Calculated properties

- Hg₃SbI₃ [Pm]: PET-OMAD-S (machine-learned potential) bulk modulus B0 15 GPa
- VW2S6 [Cm]: r2SCAN+D3(BJ) mean distance between the vanadium site and the 6 closest atoms 2.349 Å
- Ru₃IrNiAl₅ [P4mm]: DFT-r2SCAN bulk modulus B0 216 GPa
- SnSTe [P21/m]: r2SCAN+rVV10 average DOS within approximately ±0.2 eV of the Fermi level 0.151 states/eV per atom, relative energy vs. the P2/m polymorph 17.98 meV per atom